When an isolated ZnO(10-10) slab of 6 cation planes built from the P6_3mc wurtzite phase (2×1 in-plane supercell, unpassivated) is calculated with r2SCAN+rVV10 (remark: not checked against measurements), the surface stress along the cell's 6.46 Å edge (positive if tensile) is -1.52 N/m, the surface stress perpendicular to the cell's 6.46 Å edge (positive if tensile) is -1.23 N/m and the magnitude of the shear surface stress along the cell's 6.46 Å edge is 0.00 N/m.